Calculated properties

## cubic copper aluminate (No. 227), (110)-oriented surface, CuAlO₂ termination above O
r²SCAN results
work function: 5.12 eV

## tetragonal Tb₂CoGa₈ (No. 123), (113)-oriented surface, 2 Ga termination above TbGa
r²SCAN results
work function: 4.13 eV

## Th6Mn23-type Zr₆Fe₂₃, (111)-oriented surface, Fe termination above 3 Fe
r²SCAN results
work function: 4.00 eV

## K2NiF4-type Sr₂CoO₄, (001)-oriented surface, O termination above Sr
r²SCAN results
work function: 3.12 eV

## monoclinic La₂MgCo (No. 12), (100)-oriented surface, La termination above La and Co
r²SCAN results
work function: 2.47 eV

## trigonal RhSn₄ (No. 152), (0001)-oriented surface, half a layer of Sn termination above Sn
r²SCAN results
work function: 4.44 eV

## triclinic NiSi₃P₂ (No. 1), (111̄)-oriented surface, 2 P termination above SiP
r²SCAN results
work function: 5.55 eV

## orthorhombic Mn₃Co (No. 71), (112)-oriented surface, Mn₃Co termination above Mn₃Co
r²SCAN results
work function: 4.61 eV

## tetragonal MnCo₄Ge₆ (No. 121), (101)-oriented surface, half a layer of Ge termination above Ge and Co
r²SCAN results
work function: 4.62 eV

## hexagonal Ni₂ZrSb (No. 194), (0001)-oriented surface, Ni termination above Sb
r²SCAN results
work function: 4.38 eV

## hexagonal CrPdP (No. 189), (112̄1)-oriented surface, 2 P termination above 2 Cr
r²SCAN results
work function: 4.68 eV

## Fe3Rh4Zn (R-3m), (10-11) surface, ending in Rh over Fe, Rh, Fe, Rh and Fe
r²SCAN results
work function: 4.15 eV

## tetragonal Ba₂Mn₃As₂O₂ (No. 139), (112)-oriented surface, 3 Mn termination above Ba
r²SCAN results
work function: 3.50 eV

## hexagonal GdZnTl (No. 194), (101̄2)-oriented surface, ZnTl termination above 2 Gd
r²SCAN results
work function: 3.64 eV

## monoclinic Ba₂Ir₃O₁₀ (No. 12), (001)-oriented surface, Ba termination above BaO₂
r²SCAN results
work function: 3.12 eV

## CsCl-type ZrPd, (110)-oriented surface, ZrPd termination above ZrPd
r²SCAN results
work function: 3.72 eV

## orthorhombic YbCoC₂ (No. 38), (111)-oriented surface, Co termination above Yb
r²SCAN results
work function: 3.43 eV

## SrZn2 (Imma), (110) surface, ending in Sr over Zn
r²SCAN results
work function: 2.51 eV

## anti-NiAs-type niobium nitride, (101̄1)-oriented surface, N termination above Nb
r²SCAN results
work function: 4.33 eV
measured: NbN (phase not stated): work function = 3.92 eV

## tetragonal LaNiRhSbP (No. 129), (001)-oriented surface, half a layer of Sb termination above 2 Ni
r²SCAN results
work function: 4.46 eV

## tetragonal Nb₃B₂ (No. 127), (001)-oriented surface, NbB₂ termination above 2 Nb
r²SCAN results
work function: 3.73 eV
measured: Nb3B2 (P4/mbm): work function = 3.37 eV (298 K)

## NiAs-type iron monoantimonide (No. 194), (0001)-oriented surface, Sb termination above Fe
r²SCAN results
work function: 4.53 eV

## tetragonal lanthanum dicarbide (No. 139), (101)-oriented surface, half a layer of La termination above C
r²SCAN results
work function: 1.72 eV

## tetragonal Y₂SiSe (No. 141), (001)-oriented surface, Y₂SiSe termination above Y₂SiSe
r²SCAN results
work function: 3.82 eV